Calculations on GaAuBrI3 (P1) with DFT-LDA (remark: doubtful: it includes the strain energy of another functional's geometry) yield a formation energy of -0.65 eV per atom. With GGA-PBEsol, we obtain for a neutral missing Ag atom in Zn2Ag3La (P6/mmm) (36-atom supercell) a density of states within about 0.4 eV of the Fermi level of 0.579 states/eV per atom. With PET-OMAD-S (machine-learned potential), we obtain for ordered LuTe0.5Se0.25S0.25 (P2/m) an elastic Debye temperature of 194.9 K. Calculations on Hf-site Zr in Ga2Pd4HfSc (P-6m2) (sublattice concentration 1/4) with HSE yield a density of states within about 0.4 eV of the Fermi level of 0.452 states/eV per atom.